DFT results

## IrIn19Bi12O48 in P1, triclinic
r2SCANh results
E_form: -1.49 eV atom⁻¹